{"compound": "TlBiP2Se6", "space_group": "P21/c", "method": "r2SCAN+rVV10", "ΔE(VB1–VB2) [eV]": 0.00}
{"compound": "LaZn4Ge3", "space_group": "P4/mmm", "method": "r2SCAN", "mean La Bader volume [Å3]": 23.1, "mean Zn Bader volume [Å3]": 15.8, "mean Ge Bader volume [Å3]": 22.0}
{"compound": "La6NiOs2Br3", "space_group": "C2/m", "method": "r2SCAN+rVV10", "Im ε_inter at ħω = 3 eV": 13, "Im ε_inter at ħω = 5 eV": 5.1}
{"compound": "FePt3", "space_group": "Cmmm", "method": "r2SCAN", "calculated energy band gap [eV]": 0.00}
{"compound": "ZrTa2AlC2", "space_group": "P63/mmc", "method": "r2SCAN", "reflectance at 450 nm [%]": 47, "reflectance at 550 nm [%]": 49, "reflectance at 633 nm [%]": 51, "reflectance at 650 nm [%]": 53}
{"compound": "Ti3TeSe6", "space_group": "P-3m1", "method": "r2SCAN+rVV10", "resistivity × MFP, worst axis [×10⁻¹⁶ Ω m²]": 578, "degree of spin polarization of the current [%]": 4}
{"compound": "KMnVCl6", "space_group": "P312", "method": "HSE06", "max. abs. magnetic moment per Mn atom (within atomic spheres) [μB]": 4.50, "max. abs. magnetic moment per V atom (within atomic spheres) [μB]": 1.76}
{"compound": "LaFeSn2", "space_group": "P-1", "method": "r2SCAN", "n(La 5d) per atom summed over filled states": 2.2, "La 5d-band center vs. E_F (occupied states) [eV]": -2.18, "n(La 4f) per atom summed over filled states": 0.2, "La 4f-band center vs. E_F (occupied states) [eV]": -1.42, "n(Fe 3d) per atom summed over filled states": 6.8, "Fe 3d-band center vs. E_F (occupied states) [eV]": -2.44}
{"compound": "dibasic lead sulfate (Pb3O2(SO4))", "space_group": "P21/m", "method": "r2SCAN+rVV10", "main component V_zz of the EFG tensor at S [×10²¹ V/m²]": -1.29, "EFG asymmetry parameter η at the S site": 0.44, "S quadrupolar coupling constant C_Q (absolute value) [MHz]": 2.16, "maximum sulfur nuclear quadrupole resonance (NQR) frequency [MHz]": 1.11}
{"compound": "NaSrAmWO6", "space_group": "Cm", "method": "r2SCAN", "energy above the ground-state hull [meV atom⁻¹]": 53, "energy of cohesion [eV per atom]": 5.78, "crystallographic density D_x [g/cm^3]": 7.86, "formation enthalpy with spin-orbit coupling [eV per atom]": -2.769}
{"compound": "KTmGeCl6", "space_group": "P312", "method": "r2SCAN+rVV10", "m_n* parallel to the (001) plane [m_0]": 1.5, "m_e* along c [m_0]": 1.3}
{"compound": "InPTe4", "space_group": "P-42c", "method": "r2SCAN+rVV10", "B/G": 2.61, "v_l [km s⁻¹]": 2.19, "transverse wave speed c_T [km s⁻¹]": 1.10, "average sound speed v_avg [km s⁻¹]": 1.24, "Debye temperature T_D [K]": 111, "amorphous limit of the lattice thermal conductivity [W/(m·K)]": 0.22}
{"compound": "Rb2PBr5", "space_group": "I4mm", "method": "r2SCAN+rVV10", "m_n* parallel to the (001) plane [m_0]": 0.51, "m_e* along c [m_0]": 0.99}
{"compound": "Ce2AcNpO8", "space_group": "Pmmm", "method": "r2SCAN", "conduction-band density-of-states effective mass [m_0]": 5.0, "conduction-band effective DOS at 300 K [cm^-3]": 2.8e+20, "CB1–CB2 separation within the CBM spin channel [eV]": 0.00, "hole mass [m_0]": 31, "m_h* (DOS) [m_0]": 16, "valence band effective density of states N_v at 300 K [cm^-3]": 1.6e+21}
{"compound": "Fe4Ir15Pd", "space_group": "P4/mmm", "method": "r2SCAN", "Fermi-level density of states g(E_F) in the presence of SOC [per eV per atom]": 0.96}
{"compound": "ScMgGa2", "space_group": "Cmcm", "method": "r2SCAN", "calculated energy band gap [eV]": 0.00}
{"compound": "SbOF3", "space_group": "Imma", "method": "r2SCAN+rVV10", "conduction-band density-of-states effective mass [m_0]": 0.57, "conduction-band effective DOS at 300 K [cm^-3]": 1.1e+19, "energy distance from the lowest conduction band to the next [eV]": 2.68, "hole mass [m_0]": 3.1, "m_h* (DOS) [m_0]": 3.0, "valence band effective density of states N_v at 300 K [cm^-3]": 1.3e+20}
{"compound": "TaV2Fe3", "space_group": "P4/mmm", "method": "r2SCAN", "G-modulus [GPa]": 85.6, "modulus of elasticity in tension [GPa]": 213, "Poisson's ratio": 0.24, "crystallographic density D_x [g/cm^3]": 9.44, "bulk modulus under hydrostatic loading [GPa]": 139, "universal anisotropy": 0.01}
{"compound": "YScCS", "space_group": "R3m", "method": "r2SCAN", "wavelength of the dip in R(λ) [nm]": 410, "reflectivity at the dip [%]": 25}
{"compound": "LuV2O6", "space_group": "P-1", "method": "r2SCAN+U shifted to the HSE06 gap", "refractive index extrapolated to infinite wavelength": 2.29, "high-frequency dielectric constant": 5.24, "optical constant n at 589 nm": 2.45, "long-wavelength refractive-index anisotropy": 0.210, "optical birefringence at 589 nm": 0.294, "direct absorption onset at α = 1 μm⁻¹ [eV]": 2.61}
{"compound": "K3Cu8Te2S4", "space_group": "C2/m", "method": "r2SCAN", "n(K 3p) per atom summed over filled states": 6.0, "K 3p-band center vs. E_F (occupied states) [eV]": -14.67, "n(Cu 3d) per atom summed over filled states": 9.8, "Cu 3d-band center vs. E_F (occupied states) [eV]": -2.59, "n(Te 5s) per atom summed over filled states": 1.8, "Te 5s-band center vs. E_F (occupied states) [eV]": -11.91}
{"compound": "Sr12Au6In", "space_group": "Im-3", "method": "r2SCAN", "mean Sr Bader volume [Å3]": 26.8, "mean Au Bader volume [Å3]": 44.6, "mean In Bader volume [Å3]": 80.0}
{"compound": "TiPtCuZn", "space_group": "F-43m", "method": "r2SCAN", "second-order elastic constant C11 [GPa]": 189, "second-order elastic constant C12 [GPa]": 168, "second-order elastic constant C44 [GPa]": 83.7}
{"compound": "N2O4 (dinitrogen tetraoxide)", "space_group": "P21/c", "method": "HSE06", "calculated minimum direct band gap [eV]": 4.28, "calculated band gap with SOC [eV]": 4.21}